DFT results

## non-crystalline In–Ga–Zn oxide with [In]:[Ga]:[Zn] = 1:2:1, In atom (bonded to 6 O; to 5 O without the defect; 3.78 Å from the defect) at interstitial H (charge -1; as H on metal; nearest metals Zn at 1.6 Å, Ga at 1.8 Å, Ga at 2.6 Å, Ga at 3.2 Å and In at 3.2 Å)
LAK on r²SCAN geometries results
remark: such values missed their lab check, which had only other elements; a learned potential made the glass; usually not the lowest form at this charge; includes a lasting rearrangement of the glass; the sign means little, as η is near 1
nuclear quadrupole interaction constant C_Q(¹¹⁵In): 245 MHz

## (0001) surface of α-quartz SiO2 with 9.7 geminal silanols per nm², after 6.3 OH/nm² have been substituted by Cl, one impact of a neutral 50 eV Ar atom, incident at 0° to the surface normal, trajectory 1.52 Å from Cl (height 0.7 Å above the top) and 1.33 Å from O (depth 2.2 Å below the top), 0 K slab, snapshot at peak projectile force
r²SCAN+rVV10 on r²SCAN geometries results
remark: not checked against measurements; one trajectory, not a mean
potential energy relative to the slab at rest and the projectile at infinity: 12.28 eV